Within py-sc-fermi, on r²SCAN's energies with HSE06's band edges, BeZnGe2As4 (P-42c) is found to have an EF − E_VBM (T = 300 K) of 0.00 eV and a log₁₀(p/cm⁻³) at 300 K of 18.8.